Computed values

NiFeTi2Sb2 (space group R3m, No. 160), conduction electrons
functional: r2SCAN + SOC
remark: The undoped crystal's own electrons and holes change the coefficient by 10 μV/K or more up to 10¹⁹ per cm³ at 900 K, and the second set's often at heavier doping and lower temperature too. Those values hang on the gap, and on giving electrons and holes the same relaxation time. HSE06 gives these bands a gap of 1.50 eV
(S²σ/τ)_max at T = 300 K: 32 ×10¹⁰ W/(m K² s)
(S²σ/τ)_max at T = 600 K: 44 ×10¹⁰ W/(m K² s)
(S²σ/τ)_max at T = 900 K: 45 ×10¹⁰ W/(m K² s)

rhombohedral barium bismuthate, conduction electrons
functional: HSE06 + SOC
peak relaxation-time-normalized power factor at 600 K with S at least 100 μV K⁻¹ in absolute value: 20 ×10¹⁰ W/(m K² s)